According to r²SCAN, fergusonite lutetium niobate has an ε_elec from r2SCAN of 4.61.

At the r²SCAN level, Ba2PBr (P63/mmc) shows an ε_elec from r2SCAN of 5.05.

At the r²SCAN level, RhOF (P42/m) shows an ε_elec from r2SCAN of 9.47.

At the r²SCAN level, CsPH2 (Amm2) shows an ε_elec from r2SCAN of 3.52.

In the lab, Cu2ZnGeS4 (phase not stated) shows an electronic permittivity of 6.3 (Sellmeier extrapolation to infinite wavelength, spectroscopic ellipsometry). According to r²SCAN, wurtzite-stannite Cu2ZnGeS4 (Pmn21) has an ε_elec from r2SCAN of 7.70.

At the r²SCAN level, PdCl3 (palladium trichloride) (C2) shows an ε_elec from r2SCAN of 10.90.

According to r²SCAN, Ca3AsHCl2 (P4/mmm) has an ε_elec from r2SCAN of 4.13.

According to r²SCAN, Pb3S2I2 (R-3m) has an ε_elec from r2SCAN of 8.92.

According to r²SCAN, cubic rubidium hexafluorogermanate (Fm-3m) has an ε_elec from r2SCAN of 1.95.

According to r²SCAN, cubic PbHfO3 (Pm-3m) has an ε_elec from r2SCAN of 6.01.

At the r²SCAN level, Li2ZnSiS4 (I-4) shows an ε_elec from r2SCAN of 4.36.

At the r²SCAN level, Cs2LiScCl6 (Fm-3m) shows an ε_elec from r2SCAN of 3.03.

At the r²SCAN level, KTlTe2 (I4/mcm) shows an ε_elec from r2SCAN of 9.30.

At the r²SCAN level, LiMgAuC4 (C2) shows an ε_elec from r2SCAN of 3.85.

According to r²SCAN, KWOF5 (I4mm) has an ε_elec from r2SCAN of 1.79.

According to r²SCAN, Cs2P4S11 (C2) has an ε_elec from r2SCAN of 4.47.

According to r²SCAN, MgGaSe2Br (P-3m1) has an ε_elec from r2SCAN of 5.08.

At the r²SCAN level, Sr2InO3Br (P4/nmm) shows an ε_elec from r2SCAN of 3.73.

At the r²SCAN level, Rb(ClO4)Ne (F-43m) shows an ε_elec from r2SCAN of 2.11.

According to r²SCAN, CuGa3As2Te2 (P-4m2) has an ε_elec from r2SCAN of 12.28.

According to r²SCAN, Li2CuAuO4 (P42/mnm) has an ε_elec from r2SCAN of 5.74.

At the r²SCAN level, Ag2GeS3 (Cmc21) shows an ε_elec from r2SCAN of 7.18.

According to r²SCAN, BaAgSb (P63/mmc) has an ε_elec from r2SCAN of 12.43.

At the r²SCAN level, LiCaAuC4 (C2) shows an ε_elec from r2SCAN of 4.09.

At the r²SCAN level, Sr(ClO3)2 (strontium chlorate) (Fdd2) shows an ε_elec from r2SCAN of 2.56.

According to r²SCAN, La2GeI2 (R-3m) has an ε_elec from r2SCAN of 9.69.

According to r²SCAN, LiLuO2 (I41/amd) has an ε_elec from r2SCAN of 3.62.

At the r²SCAN level, Li2SnTeO6 (Pnn2) shows an ε_elec from r2SCAN of 3.52.

At the r²SCAN level, BaHfN2 (P4/nmm) shows an ε_elec from r2SCAN of 6.53.

In experiments on PbCl2 (Pnma), the electronic permittivity is 4.5 (square of refractive index). According to r²SCAN, PbCl2 (lead chloride) (Fm-3m) has an ε_elec from r2SCAN of 4.29.

According to r²SCAN, Pb2ZnWO6 (lead zinc tungstate) (R3) has an ε_elec from r2SCAN of 5.92.

According to r²SCAN, CsAgTe (Pnma) has an ε_elec from r2SCAN of 4.10.